Simulation summary

Task: estimate the PBEsol result for La1 Sc3 in Pm-3m.
Answer: D_calc 4.331 g cm⁻³, average distance from each atom to its closest neighbor 3.336 Å, a-axis length 4.717 Å, average distance between La and its 12 nearest neighbours 3.336 Å and average distance between Sc and its 12 nearest neighbours 3.336 Å

Task: estimate the PBE result for ilmenite-type MgSnO3 in R-3.
Answer: D_calc 5.422 g cm⁻³, average distance from each atom to its closest neighbor 2.064 Å, a-axis length 5.328 Å, lattice constant c 14.28 Å and average distance between Mg and its 3 nearest neighbours 2.079 Å
As measured, it has a = 5.25, c = 14.09 Å (ilmenite, X-ray diffraction).

Task: estimate the r2SCAN result for C1 Zr3 in P6322.
Answer: D_calc 6.194 g cm⁻³, average distance from each atom to its closest neighbor 2.306 Å, a-axis length 5.752 Å, lattice constant c 5.346 Å and average distance between C and its 6 nearest neighbours 2.306 Å

Q: What does PBEsol give for Si7 Sn1 in Cm?
A: The D_calc is 3.034 g cm⁻³, the average distance from each atom to its closest neighbor is 2.377 Å, the a-axis length is 14.62 Å, the b is 3.918 Å, the lattice constant c is 6.791 Å and the cell angle beta (conventional cell) is 117.5 deg.

Task: estimate the rev-vdW-DF2 result for Ge2 S2 Sc2 Se3 in P-3m1.
Answer: D_calc 4.456 g cm⁻³, average distance from each atom to its closest neighbor 2.681 Å, a-axis length 3.841 Å, lattice constant c 15.64 Å, average distance between Se and its 3 nearest neighbours 2.665 Å and average distance between S and its 3 nearest neighbours 2.730 Å

Q: What does PBE give for Ca1 Mo2 O8 Sr1 in I-4?
A: The D_calc is 4.346 g cm⁻³, the average distance from each atom to its closest neighbor is 1.911 Å, the a-axis length is 5.371 Å, the lattice constant c is 11.86 Å and the average distance between Mo and its 4 nearest neighbours is 1.785 Å.

Q: What does PBEsol give for Au2 I2 P3 Te1 in Pm?
A: The D_calc is 7.174 g cm⁻³, the average distance from each atom to its closest neighbor is 2.544 Å, the a-axis length is 4.297 Å, the b is 3.780 Å, the lattice constant c is 12.43 Å and the cell angle beta (conventional cell) is 95.40 deg.

Task: estimate the PBE result for Ca3 Mg1 Si2 in Pn-3m.
Answer: D_calc 1.939 g cm⁻³, average distance from each atom to its closest neighbor 3.034 Å, a-axis length 7.006 Å, average distance between Mg and its 4 nearest neighbours 3.034 Å and average distance between Ca and its 4 nearest neighbours 3.034 Å

Task: estimate the r2SCAN result for double perovskite Cs2AgInF6 in Fm-3m.
Answer: D_calc 5.386 g cm⁻³, average distance from each atom to its closest neighbor 2.349 Å, a-axis length 9.057 Å and average distance between F and its 2 nearest neighbours 2.264 Å

Q: What does r2SCAN give for La1 Sc1 in Pmma?
A: The D_calc is 4.927 g cm⁻³, the average distance from each atom to its closest neighbor is 3.421 Å, the average distance between Sc and its 12 nearest neighbours is 3.594 Å and the average distance between La and its 12 nearest neighbours is 3.596 Å.

Q: What does PBE give for C1 N1 Nb2 in P4/mmm?
A: The D_calc is 7.979 g cm⁻³, the average distance from each atom to its closest neighbor is 2.223 Å, the average distance between C and its 6 nearest neighbours is 2.225 Å and the average distance between N and its 6 nearest neighbours is 2.225 Å.

Q: What does PBE give for Ge1 Hf1 O8 Si1 Sn1 in P-1?
A: The D_calc is 6.783 g cm⁻³, the average distance from each atom to its closest neighbor is 1.880 Å, the a-axis length is 4.623 Å, the b is 5.507 Å, the lattice constant c is 5.511 Å and the average distance between Sn and its 6 nearest neighbours is 2.077 Å.

Q: What does PBEsol give for Cr4 Fe3 N2 Ru1 in I4/mmm (remark: doubtful)?
A: The D_calc is 8.083 g cm⁻³, the average distance from each atom to its closest neighbor is 2.013 Å, the a-axis length is 5.302 Å, the lattice constant c is 7.375 Å, the average distance between Fe and its 2 nearest neighbours is 2.106 Å and the average distance between Ru and its 2 nearest neighbours is 2.629 Å.

Q: What does PBEsol give for Ga1 In3 N2 Sb2 in Pm?
A: The D_calc is 6.413 g cm⁻³, the average distance from each atom to its closest neighbor is 2.246 Å, the a-axis length is 6.394 Å, the b is 3.952 Å, the lattice constant c is 7.029 Å and the cell angle beta (conventional cell) is 91.82 deg.

Task: estimate the PBEsol result for In2AlGaPAs3 in Pmm2.
Answer: D_calc 4.899 g cm⁻³, average distance from each atom to its closest neighbor 2.471 Å, a-axis length 4.107 Å, b 8.244 Å, lattice constant c 5.828 Å and average distance between Ga and its 4 nearest neighbours 2.441 Å

Task: estimate the PBE+D3(BJ) result for Hf4 S1 Se6 Te1 in P3m1.
Answer: D_calc 7.546 g cm⁻³, average distance from each atom to its closest neighbor 2.632 Å, a-axis length 7.445 Å, lattice constant c 6.178 Å, average distance between S and its 3 nearest neighbours 2.525 Å and average distance between Te and its 3 nearest neighbours 2.872 Å